Calculated properties

Formula	Space group	Case	Theory	Result
platinum(IV) sulfide	#227	-	PBE	min. optical phonon freq. at Γ (imag. as negative) 90.86 cm⁻¹
Ag5CuSn2	Pmm2	-3% uniaxial strain along [100]	PBE	density of electronic states g(E) within roughly 0.2 eV on either side of the Fermi level 0.286 states/eV per atom